Compound & Case & Functional & Remark & Result \\
\hline
aqueous reaction of HF2⁻ and NH4⁺ with Si(OH)3-NHSi(OH)3 (a model cluster for Si3N4) that breaks the Si–N bond & associative reaction path, 1 M etchant as a preformed complex, 3 added explicit waters & PBE0-D3(BJ)/SMD//B3LYP-D4 & this method missed its lab check; the change with temperature is unreliable; ωB97M-V's Si-N barriers are far below those from measured etch rates & log10(k$_{Eyring}$/s⁻¹) per bond at 80 °C with 1 mol/L pre-associated etchant 4.1 \\
aqueous H$_2$SO$_5$ oxidation of Si(OH)$_2$F-CH$_2$SiH$_3$ at its Si-C bond (cluster model of SiC or SiCO) & extra explicit H2O: 3, etchant: 1 M and preassociated, oxidation: multistep & r2SCAN-D4/SMD//B3LYP-D4 & this method missed its lab check; the change with temperature is unreliable & log10(k$_{Eyring}$/s⁻¹) per bond at 80 °C with 1 mol/L pre-associated etchant -0.9; log10(k$_{Eyring}$/s⁻¹) per bond at 130 °C with 1 mol/L pre-associated etchant -0.5 \\
aqueous oxidation of the Si-H bond of Si(GeH$_3$)$_3$-H (a SiGe cluster model) by H$_2$O$_2$ with HCl & 3 more explicit waters, c(etchant) = 1 mol/L, etchant preassembled, oxidation in one step & LC-ωPBE-D3(BJ)/SMD//B3LYP-D4 & this method missed its lab check; the change with temperature is unreliable & log10(k$_{Eyring}$/s⁻¹) per bond at 80 °C with 1 mol/L pre-associated etchant -11.9 \\
aq. H$_2$O$_2$ oxidation of Zn(OH)(H$_2$O)$_2$-SH (Zn-S bond, ZnS cluster model) & with 3 extra water molecules treated explicitly, 1 mol L⁻¹ etchant, oxidation via a multistep mechanism & LC-ωPBE-D3(BJ)/SMD//B3LYP-D4 & this method missed its lab check; the change with temperature is unreliable; the metal has fewer neighbors than in many solids, so may react far more easily than its film; the metal may hold too few waters; ωB97M-V's barriers on metals are below measured ones & log₁₀(k$_{TST}$/s⁻¹) per bond (80 °C, [etchant] = 1 M) -11.3 \\
reaction of the H$_2$PO$_4$⁻ anion with Si(CH$_3$)(OH)$_2$–NHSiH$_3$ (model compound for SiCN) that cleaves the Si–N linkage in water & 1 M etchant, 3 more waters treated explicitly, associative channel & LC-ωPBE-D3(BJ)/SMD//B3LYP-D4 & this method missed its lab check; the change with temperature is unreliable; ωB97M-V's Si-N barriers are far below those from measured etch rates & log₁₀(k$_{TST}$/s⁻¹) per bond (80 °C, [etchant] = 1 M) 1.4; log₁₀(k$_{TST}$/s⁻¹) per bond (160 °C, [etchant] = 1 M) 1.4 \\
breaking of the In-O bond in a cluster model of In$_2$O$_3$, In(OH)$_2$(H$_2$O)-OIn(OH)$_2$(H$_2$O), by HF with H$_3$O⁺ participation in the aqueous phase & explicit solvation by 3 extra waters, 1 molar etchant in preassociated form, bond from metal to entering group formed first & r2SCAN-D4/SMD//B3LYP-D4 & this method missed its lab check; the change with temperature is unreliable; a structure keeps a stray imaginary mode; the metal has fewer neighbors than in many solids, so may react far more easily than its film; the metal may hold too few waters; ωB97M-V's barriers on metals are below measured ones; forms with a further bridge, which can be much lower, were left out & log10(k$_{Eyring}$/s⁻¹) per bond at 80 °C with 1 mol/L pre-associated etchant 6.2 \\
wet etching of the Si-O bond of Si(OH)$_3$-OAl(OH)$_3$⁻ by OH⁻ (cluster model of a silicate of Al) & 1 M etchant, 3 more waters treated explicitly, associative channel & ωB97M-V/SMD//B3LYP-D4 & this method missed its lab check; continuum solvation is poor at so high a charge; the metal has fewer neighbors than in many solids, so may react far more easily than its film; the metal may hold too few waters; forms with a further bridge, which can be much lower, were left out & log₁₀(k$_{TST}$/s⁻¹) per bond (25 °C, [etchant] = 1 M) 0.6 \\
OH⁻ attack on an AlCl2(H2O)-PH2 cluster representing AlP with Al–P bond rupture in aqueous medium & hydrolytic pathway, 1 M etchant, 3 added explicit waters & ωB97M-V/C-PCM//B3LYP-D4 & this method missed its lab check; the change with temperature is unreliable; a lower path may exist; the metal has fewer neighbors than in many solids, so may react far more easily than its film; the metal may hold too few waters; ωB97M-V's barriers on metals are below measured ones & log₁₀(k$_{TST}$/s⁻¹) per bond (80 °C, [etchant] = 1 M) 6.7 \\
the aqueous cleavage of the Ge-N bond of GeF3-NH2 (a cluster model of the oxidised surface of a nitride of Ge) by HF & 3 further explicit waters, etchant at 1 mol/L, associative path & LC-ωPBE-D3(BJ)/SMD//B3LYP-D4 & this method missed its lab check; the change with temperature is unreliable & log₁₀(k$_{TST}$/s⁻¹) per bond (80 °C, [etchant] = 1 M) -1.3 \\
reaction of the OH⁻ anion with Si(OH)$_3$–Ge(SiH$_3$)$_3$ (model compound for SiGe) that cleaves the Si–Ge linkage in water & 1 M etchant, 3 more waters treated explicitly, associative channel & ωB97M-V/C-PCM//B3LYP-D4 & this method missed its lab check; the change with temperature is unreliable; ωB97M-V's barriers for Ge and SiGe are far above those from measured etch rates & log₁₀(k$_{TST}$/s⁻¹) per bond (80 °C, [etchant] = 1 M) 4.9 \\
the aqueous cleavage of the Ti-O bond of Ti(OH)2F-OTi(OH)3 (a cluster model of TiO2) by OH⁻ & 3 further explicit waters, etchant at 1 mol/L, hydrolysis & LC-ωPBE-D3(BJ)/SMD//B3LYP-D4 & this method missed its lab check; the change with temperature is unreliable; the metal has fewer neighbors than in many solids, so may react far more easily than its film; the metal may hold too few waters; ωB97M-V's barriers on metals are below measured ones; forms with a further bridge, which can be much lower, were left out & log₁₀(k$_{TST}$/s⁻¹) per bond (80 °C, [etchant] = 1 M) 7.5 \\
scission by aqueous HF$_2$⁻ of the Ge–N bond in a GeF$_3$-NH$_2$ cluster modeling the oxidized surface of germanium nitride & 1 M etchant, 3 more waters treated explicitly, associative channel & LC-ωPBE-D3(BJ)/SMD//B3LYP-D4 & this method missed its lab check; the change with temperature is unreliable; another path, with a much lower barrier, may be taken instead & log₁₀(k$_{TST}$/s⁻¹) per bond (80 °C, [etchant] = 1 M) 2.4 \\